Calculated properties

PET-MAD-S 1.6 (machine-learned potential) gives Sc3As2Se in P-3m1 a lowest optical phonon at the zone centre (negative if imaginary) of 108.4 cm⁻¹.
DFT (PBEsol) gives cubic YGaH$_{6}$ in Fm$\bar{3}$m, no. 225 a lowest optical phonon at the zone centre (negative if imaginary) of -255.2 cm⁻¹.
MACE-MPA-0 (machine-learned potential) predicts that Ti4Si2SnPb in P2/m has a lowest optical phonon at the zone centre (negative if imaginary) of 38.59 cm⁻¹.
PET-OMat-S (machine-learned potential) gives Sc4ZrAu in P4/mmm a lowest optical phonon at the zone centre (negative if imaginary) of 55.92 cm⁻¹.